Calculated properties

formula	space group	theory	ω$_{p}$ [eV]	RMS Fermi velocity [×10⁵ m/s]	product of electrical resistivity ρ and carrier mean free path λ [×10⁻¹⁶ Ω m²]	ħω_p,min [eV]	maximum plasma frequency [eV]	ρλ along the most favorable axis [×10⁻¹⁶ Ω m²]
Au6Zn5Al	C2/m	r²SCAN	8.35	13.8	9.96	8.02	8.53	9.45